Computed values

Q: What does PBEsol on HSE06 geometries give for a Si dangling bond (backed by three Si, a model of the Pb1 centre) with added S (charge +1; at the interface; nearest its centre are S at 1.1 Å, Si at 1.1 Å and Si at 2.4 Å) in a stack of Si(001)–SiO2 interface (remark: atoms' shifts narrowly missed their lab check; one small model of the interface)?
A: The defect-induced initial-state Si 2p CLS of a single atom at 1.1 Å from the centre of the defect is 0.80 eV, the defect-induced initial-state Si 2p CLS of a single atom at 2.4 Å from the centre of the defect is 0.61 eV, the defect-induced initial-state Si 2p CLS of a single atom at 2.6 Å from the centre of the defect is 0.12 eV, the defect-induced initial-state Si 2p CLS of a single atom at 3.0 Å from the centre of the defect is 0.22 eV, the defect-induced initial-state Si 2p CLS of a single atom at 3.1 Å from the centre of the defect is 0.39 eV and the defect-induced initial-state O 1s binding-energy shift averaged over 2 atoms 3.4 Å from the defect center is 0.12 eV.